Simulation summary

- tetragonal Cu₂LaBaGe₂ (P4mm, no. 99): HSE06 E_form -0.51 eV atom⁻¹
- monoclinic CaSrGe₂Se₄ (P2/m, no. 10), (001) in-plane biaxial strain of +1.2%: PBEsol cell volume per atom 25.1 Å³ per atom
- NbAl3 (P63/mmc): HSE06 cell volume per atom 15.8 Å³ per atom
- monoclinic ZnAg₂SiS₄ (Pc, no. 7), uniaxial [001] strain of -2%: MACE-MPA-0 (machine-learned potential) (remark: without LO-TO splitting) highest optical phonon frequency at Γ 488 cm^-1
- cubic Cs₃SeO₄F (P4̄3m, no. 215): PBEsol+D4 E_form -1.76 eV atom⁻¹
- trigonal Al₂LaSrSi₂ (P3̄m1, no. 164): PBEsol elastic modulus C33 82.65 GPa, elastic modulus C44 52.99 GPa, direction-averaged Drude plasma frequency 3.242 eV, c-axis Drude plasma frequency 2.802 eV, direction-averaged ρλ 22.57 10⁻¹⁶ Ω m², resistivity–mean free path product in the basal plane 19.56 10⁻¹⁶ Ω m²
- Mg2SeTe (I-42d): revTPSS calculated direct band gap 2.638 eV
- tetragonal InBaSr₂ (P4mm, no. 99), in the Sr₂BaAl lattice: PBEsol (remark: without LO-TO splitting) highest optical phonon frequency at Γ 108 cm^-1
- Na3AlP2 (Ibam): PBEsol calculated energy gap 1.40 eV
- tetragonal ZrHfCO (P4/mmm, no. 123): optB88-vdW DOS near E_F (about ±0.2 eV) 0.354 states/eV per atom, mean magnitude of the group velocity on the Fermi surface 7.628 10⁵ m/s
- lonsdaleite Si, [11̄00]–[0001] shear strain: +1.5%: LDA lowest zone-center optical phonon frequency (negative if imaginary) 93.92 cm^-1
- orthorhombic SnFe₅ (Cmmm, no. 65): PBEsol net spin moment 1.84 μB/atom